Simulation summary

1. Cs₂GeP₂ (space group #72), (100)-plane biaxial strain: -1.2%: r2SCAN meta-GGA E(ε) − E(0) 1.766 meV/atom, average in-plane normal stress (+ tensile, − compressive) -0.687 GPa
2. ordered BaMgSe₀.₅S₁.₅ (space group #25): DFT (PBEsol) formation energy -1.78 eV atom⁻¹
3. MoRh₂ (space group #71): DFT (PBEsol) room-temperature resistivity 20.5 μΩ·cm
4. ordered Al₂Sn₀.₅Si₀.₅S (space group #82): DD-RSH-CAM theoretical Eg 1.32 eV